rev-vdW-DF2 gives N2H4(ad) on a Mo(110) slab preloaded with 2.3 acac ligands per nm² (1.75 nm² cell, acac: acetylacetonate) (remark: this method missed its lab check on clean surfaces; the layer has a lower arrangement that the search missed) an E_ads (negative if bound) of -1.75 eV.
RPBE-D3//r²SCAN+rVV10 gives NH2 on the bare surface of amorphous HfO2 (associative (non-dissociative) adsorption at 0.84 nm⁻²) (remark: not checked against measurements; one small patch, and a learned potential made the glass) an adsorption energy E_ads (negative = exothermic) of -1.60 eV.
RPBE-D3//r²SCAN+rVV10 gives SiMe4 adsorbed on Si(111), with one Cl on each top Si atom (associative (non-dissociative) adsorption at 0.87 nm⁻²) (remark: not checked against measurements) an adsorption energy E_ads (negative = exothermic) of -0.31 eV.
rev-vdW-DF2 gives the Rh(C2H4)2(acac) adsorbate on Rh(111) in the presence of 7.6 pre-adsorbed CO per nm² (1.57 nm² cell, acac: acetylacetonate) (remark: this method missed its lab check on clean surfaces) an E_ads (negative if bound) of -1.78 eV.
optB88-vdW//rev-vdW-DF2 predicts that SiH3CH3 adsorbed on Si-terminated Mo3Si(110) precovered with 5.9 I per nm² (slab cell with a surface area of 1.35 nm²) (remark: the same calculation in rev-vdW-DF2 missed its lab check on clean surfaces) has an E_ads (negative if bound) of -0.30 eV.
HSE06-D3//r²SCAN+rVV10 predicts that AlMe2(OiPr) adsorbed on GaN(0001), with OH on three in four of the top Ga atoms and H2O on the rest (associative (non-dissociative) adsorption at 0.95 nm⁻²) (remark: not checked against measurements; the slab has an unscreened polarization field; counts from the monomer, though the vapour can be largely dimers; the surface is metastable, as it has a lower form; at best metastable, as a reacted form is lower in r2SCAN+rVV10) has an adsorption energy E_ads (negative = exothermic) of -2.15 eV.
RPBE//rev-vdW-DF2 gives SiH2I2 on Si-terminated tetragonal WSi2(112) with 14.5 preadsorbed F atoms per nm² (slab cell with a surface area of 1.24 nm²) (remark: the same calculation in rev-vdW-DF2 missed its lab check on clean surfaces; the surface itself rearranges; the layer rearranges into a lower form than its reference; may include a further rebuilding of the surface) an E_ads (negative if bound) of 0.28 eV and a shift in adsorption energy vs. the clean surface (positive if weaker) of 0.10 eV.
r²SCAN+rVV10//rev-vdW-DF2 predicts that RuO4 adsorbed on Ru/Si-terminated CsCl-type RuSi(110) precovered with 7.2 CH3 per nm² (slab cell with a surface area of 0.97 nm²) (remark: the same calculation in rev-vdW-DF2 missed its lab check on clean surfaces; the surface itself rearranges; an adsorbed state may be short-lived) has an E_ads (negative if bound) of -5.17 eV and a shift in adsorption energy vs. the clean surface (positive if weaker) of 0.27 eV.
rev-vdW-DF2 gives SiH3N(CH3)2* on Co/Si-terminated CoSi(100) precovered with 3.4 CH2CHCH2/nm² (slab cell with a surface area of 1.17 nm²) (remark: this method missed its lab check on clean surfaces; an adsorbed state may be short-lived; it may split as it lands) an E_ads (negative if bound) of -0.84 eV and a shift in adsorption energy vs. the clean surface (positive if weaker) of 1.21 eV.
ωB97M-V//r²SCAN+rVV10 gives Ti(NMe2)4 adsorbed on bare rutile SnO2(110) (associative (non-dissociative) adsorption at 0.78 nm⁻²) (remark: not checked against measurements; depends on the slab's thickness; at best metastable, as a reacted form is lower in r2SCAN+rVV10) an adsorption energy E_ads (negative = exothermic) of -2.81 eV.
r²SCAN+rVV10//rev-vdW-DF2 predicts that Al(CH3CH(CH2)CH3)2Cl adsorbed on Al/Cu-terminated θ-CuAl2(101) (remark: the same calculation in rev-vdW-DF2 missed its lab check) has an E_ads (negative if bound) of -1.74 eV and a formation energy w.r.t. Al(s) + CH4(g) + HCl(g) + H2(g) of 2.88 eV.
r²SCAN+rVV10 predicts that dicobalt hexacarbonyl tert-butylacetylene adsorbed on Ir(111), with a quarter layer of O in fcc hollows (2×2) (associative (non-dissociative) adsorption at 0.98 nm⁻²) (remark: not checked against measurements; at best metastable, as a reacted form is lower in r2SCAN+rVV10) has an adsorption energy E_ads (negative = exothermic) of -1.90 eV.